Simulation summary

DFT (r2SCAN) run on In2Ga6As2Bi5Sb in Fmm2 finished: mean bond length at the Bi site for 4-fold coordination = 2.768 Å